Compound & Case & Method & Remark & Result \\
\hline
gas-phase reaction Bi(SH)3 → Bi(SH)2 + SH & - & a collision-limit estimate on PBE0-D3(BJ) & not checked against measurements & upper-bound log10 k(p→∞) at 200 °C, with k in s⁻¹ -7.5; upper-bound log10 k(p→∞) at 300 °C, with k in s⁻¹ -3.2; upper-bound log10 k(p→∞) at 400 °C, with k in s⁻¹ -0.2 \\
a-Si$_3$N$_4$ with 4.3 NH$_2$/nm² and 4.3 NH/nm² & RuO4 adsorbed on a full inhibitor layer of trichloro(propyl)silane (bound by Si(nPr)Cl3 + H* → SiC3H7Cl2* + HCl; 2.6 per nm²), 1.16 nm² cell & r2SCAN+rVV10 & not checked against measurements; one patch of a glass that a learned potential made; the slab has a lower form & ΔE$_{ads}$ for the molecularly adsorbed state (negative = stable) -0.45 eV \\